First-principles data

compound & space group & theory & remark & highest Γ-point phonon frequency [cm^-1] \\
\hline
cubic Cu$_3$BiS$_4$ & P$\bar{4}$3m, cubic & HSE06 & without LO-TO splitting & 285 \\